First-principles data

r²SCAN+rVV10 run on slab model of the orthorhombic Pca21 Hf0.5Zr0.5O2 (001) surface (free-standing, 12 cation layers), bulk P ∥ c, alternating Hf/Zr planes, unpassivated, faces labeled by P as cut (remark: not checked against measurements) finished: energy of the uncleaved crystal above the bulk monoclinic phase (space group P21/c) = 39.3 meV per cation
r²SCAN+rVV10 run on free-standing (001) slab of nonpolar orthorhombic (Pbcn) ZrO2 with 8 cation layers, indices based on a 5.0 × 5.6 × 5.2 Å unit cell, bare surfaces (remark: not checked against measurements) finished: energy of the uncleaved crystal above the bulk monoclinic phase (space group P21/c) = 142.5 meV per cation